Simulation summary

* bare, unpassivated (001) surface of the monoclinic polymorph of HfO₂, surface Hf atom (bonded to 6 O, and to Cl of the adsorbate; 1.2 Å below the adsorbate-free surface's top heavy atom) beside intact adsorbed TaCl5, coverage 0.95 per nm²: HSE06 ΔSCF on r2SCAN+rVV10 geometries (remark: its lab check passed, but had no case like this; the surface is metastable, as it has a lower form; at best metastable, as a reacted form is lower; less sure for a transition metal in a compound) core-level Hf 4f7/2 binding-energy shift (relative to the substrate's own line) 0.33 eV